First-principles data

Compound, Theory, Remark, Hopping diffusion barrier in the easiest direction [eV]
a single Rh adatom on monolayer h-BN, r²SCAN+rVV10, this method missed its lab check on barriers, 0.048